Calculated properties

ScSbTe in No. 129 | DFT (r2SCAN) | G_VRH 31.86 GPa | Young's modulus (Voigt–Reuss–Hill average) 82.75 GPa | elastic stiffness c11 120.2 GPa | elastic stiffness c12 68.09 GPa | elastic stiffness c13 30.51 GPa | elastic stiffness c33 121.9 GPa
Ti2TaNbCo12 in P4/mmm | SevenNet-0 (machine-learned potential) | G_VRH 57.09 GPa | Young's modulus (Voigt–Reuss–Hill average) 156.1 GPa | elastic stiffness c11 234.8 GPa | elastic stiffness c12 173.9 GPa | elastic stiffness c13 178.4 GPa | elastic stiffness c33 231.3 GPa
KBaHgSb in No. 215 | PET-OMat-S+D3(BJ) (machine-learned potential) | G_VRH 15.44 GPa | Young's modulus (Voigt–Reuss–Hill average) 37.28 GPa | elastic stiffness c11 38.71 GPa | elastic stiffness c12 12.50 GPa | elastic stiffness c44 17.22 GPa | ν (Hill average) 0.207
FePtAuCu in No. 119 | MACE-MPA-0 (machine-learned potential) | G_VRH 57.67 GPa | Young's modulus (Voigt–Reuss–Hill average) 155.7 GPa | elastic stiffness c11 238.6 GPa | elastic stiffness c12 135.0 GPa | elastic stiffness c13 153.5 GPa | elastic stiffness c33 197.3 GPa